Computed values

| compound | case | theory | remark | net Bader charge of the silicon atom under attack [e] | atoms-in-molecules (AIM) net charge of the leaving hydrogen [e] | Bader charge of the bromine from the molecule [e] | transferred-H Bader charge [e] |
|---|---|---|---|---|---|---|---|
| hydrogenated amorphous silicon carbonitride (SiCN:H) with 21% H (modelled as Si46N32C26H28) | reaction Si-H + HBr → Si-Br + H2 of one molecule with one Si-H bond, at one 1.5 Å bond picked as typical, with the attacked Si bonded to H at 1.50, C at 1.78, C at 1.82 and C at 1.97 Å, and the leaving H to 1 Si, at the transition state | r2SCAN+rVV10 | the glass is a bond-switching model; other bonds change too | 2.62 | -0.08 | -0.66 | 0.03 |